DFT results

a Σ5 (310) coincidence site lattice (CSL) boundary in Cu was studied in r2SCAN (our DFT code, on a learned potential's structure), where its specific resistance equals 0.155 fΩ m².

Within PET-MAD (a learned potential), Ge hopping along Ge(for Si¹⁺)-O-Si³⁺ at a Si(110)/SiO2 interface, model G (across 28: Si-O-Si 150°) at -2.0% strain is found to have a formation energy relative to the atom in crystalline Si of 3.10 eV and an energy change in the hop of 1.95 eV.

Within a tunnelling model on r2SCAN (VASP, relaxed), sulfur incorporated in the film on the germanium site surrounded by 4 titanium and 1 germanium atoms (site 7) in sample 2 of germanium contacted with amorphous Ti0.50Ge0.50 is found to have a log10 of the contact resistivity in Ω cm² of -9.32.

Within PET-MAD (a learned potential, unrelaxed), substitutional Se on Ge site 1, coordinated by 1 Ti, 2 Ge and 2 Si, in atomic layer 1 of the Si0.5Ge0.5/amorphous Ti0.33(Si,Ge)0.67 interface (sample 4) is found to have a segregation energy from the bulk of -1.22 eV.

Within PET-MAD (a learned potential, unrelaxed), interstitial P in an amorphous Ti0.50Si0.50 contact film on Si (site 1, coordinated to 1 Ti, sample 24) is found to have a segregation energy from the bulk of 1.76 eV.

a Σ9(221) grain boundary in Co with P at interstitial site 1 was studied in r2SCAN (our DFT code), where its segregation energy per defect equals -0.482 eV and its boundary energy equals 0.87 J/m².

a Σ3(111) grain boundary in tungsten with boron segregated to interstitial site 1, in a 3-fold cell was studied in PET-MAD (a learned potential), where its segregation energy per defect equals -2.76 eV, its boundary energy equals 1.52 J/m² and its excess volume equals 0.422 Å.

Within BEEF-vdW (Quantum ESPRESSO), O2 on O-precovered 1 ML Re/Os(0001) (3/4 ML O, -4.25% strain) (remark: may be unconverged) is found to have a work function before O2 arrives of 6.60 eV.

S for Si in plane 1 (site 1, with 2 Ti and 4 Si as neighbours) at a contact of amorphous Ti0.50Si0.50 on Si, sample 1 was studied in a tunnelling model on r2SCAN (VASP, relaxed), where its log10 of the contact resistivity in Ω cm² equals -9.38.

Within PET-MAD (a learned potential), a Σ19(331) grain boundary in Cu with S for its tight atom, in a 2-fold cell is found to have a segregation energy per defect of -0.497 eV, a boundary energy of 0.626 J/m² and an excess volume of 0.725 Å.

Within PET-MAD (a learned potential), O2 on a monolayer of Re on W(110) at -4.8% strain, with oxygen at 3/4 ML is found to have a O2 dissociation barrier of 0.00 eV and a O2 dissociative adsorption energy of -6.18 eV.

Within HSE06 (our DFT code, free layers: 2, layers: 5, vacuum ang: 18), oxygen on a monolayer of Al on Mo on Ti(0001) at -4.5% strain is found to have a O adsorption energy at 1/4 ML of -4.09 eV, a O adsorption energy from 1/4 to 1/2 ML of -5.40 eV, a O adsorption energy from 1/2 to 1 ML of -4.72 eV and a change in work function at 1/4 ML of -0.14 eV.